Crystal  Case  Method  Remark  Binding energy of Cl relative to a free Cl atom (positive if bound), charge state +1 before and after binding [eV]
O-deficient site (V_O) with added Cl close to the a-SiO₂/a-InGaZnO₄ interface  within non-crystalline InGaZnO₄, 6.4 Å from interface no. 1  r²SCAN  one site in one model; not checked against measurements  3.90